NbMoN2 (Pmm2)
functional: PET-OMAD-S (machine-learned potential)
bulk modulus: 314 GPa